DFT results

Q: What does optB86b-vdW give for Co₂CuTi₃ (P4/mmm) (remark: doubtful: it includes the strain energy of another functional's geometry)?
A: The formation energy is -0.3 eV per atom.

Task: estimate the N12-SX result for LiNa₃O₅W (P1̄).
Answer: calculated smallest direct gap 5.335 eV

Q: What does DFT (r2SCAN) give for a (110) film of WIr3Co2 (about 8 Å thick (on the ordered crystal's own axes), with Ni for the outermost Co) (remark: doubtful)?
A: The work function is 4.9 eV.

Task: estimate the DFT (PBEsol) result for neutral Geᵢ in CaGe₂Rh₂ (I4/mmm) (vs. pure elements, 25 atoms/cell).
Answer: formation energy 3.4 eV

Q: What does DFT (r2SCAN) give for the (100) face of CaO₆SrTi₂ (I4̄2m) (5.4 Å slab)?
A: The electron affinity is 2.2 eV.

Q: What does DFT (r2SCAN) give for a slab model of the (100) surface of PdSc₂Si₂ (≈13-Å-thick layer, indices in the ordered crystal's lattice basis)?
A: The work function is 3.7 eV.

Task: estimate the r²SCAN+rVV10 result for Se substituting for Br in CsScCdBr6 (P312) (1 in 18).
Answer: net spin moment of the cell 1 μB and largest spin moment on one atom 0.632 μB

Q: What does DFT (r2SCAN) give for neutral Sr(Bi) (4-fold site) in Bi₂Pd₂Sr (P1̄) (30-atom simulation cell)?
A: The mean outward shift of the defect site's first shell of neighbours is 0.145 Å and the largest shift of a host atom is 0.208 Å.

Task: estimate the DFT (r2SCAN) result for neutral Va(As) (site 2 of 5) in Al₂As₅Ga₆P₃ (Pm) (32-atom simulation cell).
Answer: mean outward shift of the defect site's first shell of neighbours -0.171 Å and largest shift of a host atom 0.424 Å

Task: estimate the hybrid DFT (HSE06) result for N(O) (site 4 of 4) in Ba₂Nb₅O₉ (P4/mmm) (substitution level 1/18) (remark: doubtful: it includes the strain energy of another functional's geometry).
Answer: substitution energy 2.5 eV

Task: estimate the DFT (r2SCAN) result for Ni substituting for Mg in MgY2N (P63/mmc) (1 in 8).
Answer: substitution energy 1.1 eV

Task: estimate the MACE-MPA-0 (machine-learned potential) result for Cu₂RuY₄Zn (R3̄m).
Answer: volume 21 Å³ per atom

Task: estimate the MACE-MPA-0 (machine-learned potential) result for S₄Sc₅SeSi (C2/m).
Answer: transverse speed of sound in a polycrystal 3.821 km/s and elastic Debye temperature 462.0 K

Q: What does hybrid DFT (HSE06) give for Al₂AsP (Pmn2₁)?
A: The volume is 22 Å³ per atom.

Q: What does hybrid DFT (HSE06) give for Nb(Si) (site 2 of 4) in O₂Si (P1) (12.5% Nb doping) (remark: doubtful: differences from other cells or methods may come from unequal k-meshes, smearings or other settings)?
A: The largest spin moment on one atom is 0.479 μB.

Q: What does DFT (PBEsol) give for In(Sn) in Ni₂PdSn (P4/mmm) (12.5% In doping)?
A: The density of states within about 0.4 eV of the Fermi level is 0.858 states/eV per atom.

Task: estimate the hybrid DFT (HSE06) result for the (112̄0) face of CuTe₂Zn (P3m1) (8.3 Å slab).
Answer: density of states within about 0.2 eV of the Fermi level 0.244 states/eV per atom

Q: What does DFT-LDA give for neutral Va(O) (5-fold site) in BaLi₂MnO₈V₂ (P3̄) (42-atom simulation cell)?
A: The net spin moment of the cell is 15 μB and the largest spin moment on one atom is 4.228 μB.

Task: estimate the rVV10 result for neutral Bᵢ in SV (P6̄m2) (36-atom simulation cell).
Answer: density of states within about 0.4 eV of the Fermi level 0.744 states/eV per atom

Task: estimate the DFT (PBEsol) result for AsMo₂S₂ (P2₁/m).
Answer: elastic Debye temperature 410.3 K

Q: What does DFT (r2SCAN) give for the (110) face of Mo₃Ti₅ (P4/mmm) (9.0 Å slab)?
A: The calculated band gap is 0.0 eV.
Experiment gives bulk Ti0.625Mo0.375 (alloy, bcc, Im-3m) a band gap of 0 eV (a metal, no gap).

Q: What does DFT (PBEsol) give for Sr substituting for Mg in MgB4 (Pnma) (1 in 8)?
A: The substitution energy is 0.1 eV.

Task: estimate the DFT (r2SCAN) result for CoNi₄Pd₃ (Pm).
Answer: density of states within about 0.4 eV of the Fermi level 0.983 states/eV per atom, spin polarisation near the Fermi level -71.52 % and largest spin moment on one atom 2.093 μB

Q: What does hybrid DFT (HSE06) give for Cs4CrTe4 (I-42m)?
A: The largest spin moment on one atom is 3.008 μB.